Computed values

compound; symmetry; system; functional; remark; net spin on all the Hf atoms [electrons]; net spin on all the O atoms [electrons]; net spin on all the W atoms [electrons]
HfO2; Pca21; W on Hf's site, charge -2, spin 1, about C1 symmetry; HSE06; "this charge is never the stable one; the electron may be partly the host's own"; 0.04; 0.40; 1.57